First-principles data

β-Si$_{3}$N$_{4}$ (P6$_{3}$/m, #176), C$_\text{N}$ center, charge 0, spin 1/2, on the N site with 3 Si at a mean 1.73 Å, about C3h symmetry, nucleus: N with 3 Si at 1.74 Å, 2.84 Å from the atom with the most spin, mean of 2 alike; HSE06; PAW-sphere p spin population of the atom: 0.043 electrons
alpha-quartz SiO$_{2}$, nearest-neighbor N$_\text{O}$–N$_\text{O}$ pair, charge -1, spin 1/2, about C1 symmetry, nucleus: N with 2 Si at 1.67 Å, part of the defect and with the most spin; HSE06 (remark: HSE06, which gave the structure, may spread the hole too far); PAW-sphere p spin population of the atom: 0.388 electrons
Si2N2O (Cmc21), vacancy of Si, charge -3, spin 1/2, about C1 symmetry, nucleus: N with 2 Si at 1.63 Å, 3.0 Å from the atom with the most spin; HSE06; PAW-sphere p spin population of the atom: 0.022 electrons
monoclinic ZrO2 (P21/c), vacancy of O next to interstitial H, charge -2, spin 1/2, on the O site with 4 Zr at a mean 2.21 Å, about C1 symmetry, nucleus: O with 3 Zr at 2.05 to 2.15 Å, 5.19 Å from the atom with the most spin; HSE06; PAW-sphere p spin population of the atom: 0.003 electrons
ZnO (zinc oxide), Mn$_\text{Zn}$ center, charge +1, spin 2, about Cs symmetry, nucleus: O with 1 Mn at 1.94 Å and 3 Zn at 2.00 to 2.02 Å, 1.94 Å from the atom with the most spin; HSE06; PAW-sphere p spin population of the atom: 0.044 electrons
AlN (aluminum nitride), N$_\text{i}$ center, charge -2, spin 1/2, about Cs symmetry, nucleus: N with 4 Al at 1.82 to 1.97 Å, 2.46 Å from the atom with the most spin; HSE06 (remark: this charge is never the stable one); PAW-sphere p spin population of the atom: 0.037 electrons
m-HfO$_{2}$, Au$_\text{Hf}$ center, charge 0, spin 1/2, about C1 symmetry, nucleus: O with 3 Hf at 2.07 to 2.15 Å, 2.7 Å from the atom with the most spin; HSE06 (remark: this charge is never the stable one); PAW-sphere p spin population of the atom: 0.018 electrons
cubic Y2O3 (Ia-3), vacancy of O, charge -1, spin 1/2, about C1 symmetry, nucleus: O with 4 Y at 2.24 to 2.30 Å, 4.32 Å from the atom with the most spin; HSE06; PAW-sphere p spin population of the atom: 0.007 electrons
theta-Al$_{2}$O$_{3}$, H$_\text{i}$ center, charge 0, spin 1/2, about Cs symmetry, nucleus: O with 3 Al at 1.77 to 1.87 Å, 2.21 Å from the atom with the most spin, mean of 2 alike; HSE06 (remark: this charge is never the stable one); PAW-sphere p spin population of the atom: 0.033 electrons
HfZrO4 (Pc), interstitial O, polar orthorhombic phase, Hf and Zr in alternate (001) planes, charge -1, spin 1/2, about C1 symmetry, nucleus: O with 1 Zr at 2.05 Å and 2 Hf at 2.05 to 2.19 Å, 2.37 Å from the atom with the most spin; HSE06 (remark: this charge is never the stable one); PAW-sphere p spin population of the atom: 0.015 electrons
hexagonal La$_{2}$O$_{3}$ (P-3m1, #164), Al$_\text{La}$ center, charge +1, spin 1/2, about Cs symmetry, nucleus: O with 1 Al at 1.80 Å and 3 La at 2.53 to 2.72 Å, 3.01 Å from the atom with the most spin, mean of 2 alike; HSE06; PAW-sphere p spin population of the atom: 0.030 electrons
GaN (gallium nitride), nearest-neighbor B$_\text{Ga}$–V$_\text{Ga}$ pair, charge -2, spin 1/2, about C1 symmetry, nucleus: N with 1 B at 1.66 Å and 3 Ga at 1.99 to 2.00 Å, 2.5 Å from the atom with the most spin; HSE06; PAW-sphere p spin population of the atom: 0.047 electrons